Calculated properties

| crystal | symmetry | theory | remark | net magnetization [Bohr magnetons per atom] |
|---|---|---|---|---|
| Ag8Cr3O13 | P-4 | r2SCAN+U | - | 0.00 |
| Ce$_3$Ru$_2$B$_2$N$_3$ | No. 139 | r2SCAN+rVV10 | - | 0.27 |
| Rh2Ga9 | Pc | r2SCAN | - | 0.00 |
| calcium gallate | No. 63 | r2SCAN | - | 0.00 |
| SrCa3O4 | I4/mmm | r2SCAN | - | 0.00 |
| Li4TiS4 | I-42m | r2SCAN+rVV10 | - | 0.00 |
| HoOsIrP$_2$ | No. 129 | r2SCAN | 4f moments left out | 0.00 |
| Sr$_2$SbI | No. 166 | r2SCAN+rVV10 | - | 0.00 |
| C$_{11}$H$_9$O$_{10}$ | No. 148 | r2SCAN | - | 0.00 |
| CaMg$_2$Al$_{20}$ | No. 129 | r2SCAN | - | 0.00 |
| Y$_2$UO$_6$ | No. 164 | r2SCAN | - | 0.00 |
| BaNiP | No. 194 | PBE | - | 0.00 |
| LaRhGe | No. 198 | r2SCAN | - | 0.00 |
| NaMg$_5$O$_5$F | No. 123 | r2SCAN | - | 0.00 |
| BaPdH$_2$ | No. 123 | r2SCAN | - | 0.00 |
| ZrTe | P-6m2 | r2SCAN+rVV10 | - | 0.00 |